First-principles data

PBEsol on HSE06 geometries gives Mg on In's site in bixbyite In2O3 (space group Ia-3) (charge 0, spin 1/2, on the In site with 6 O at a mean 2.19 Å, about C2 symmetry, nucleus: In with 5 O at 2.12 to 2.21 Å, 2.51 Å from the atom with the most spin, mean of 2 alike) (remark: a lower, rearranged state exists; the isotropic part lacks core polarization) a Fermi contact hyperfine parameter a of ¹¹⁵In of -95.4 MHz and an axial component of the ¹¹⁵In hyperfine tensor, (A∥ − a_iso)/2 of 2.72 MHz.
DD-PBE0 on HSE06 geometries gives the (Va_Zn–Va_O) defect complex in InGaZnO4 (space group P2/m) (Ga and Zn ordered in rows, charge +1, spin 1/2, on the O site with 2 Ga and 2 Zn at a mean 1.99 Å, about C1 symmetry, nucleus: In with 6 O at 2.13 to 2.21 Å, 2.21 Å from the atom with the most spin) (remark: the isotropic part lacks core polarization) a Fermi contact hyperfine parameter a of ¹¹⁵In of -122 MHz and an axial component of the ¹¹⁵In hyperfine tensor, (A∥ − a_iso)/2 of -1.27 MHz.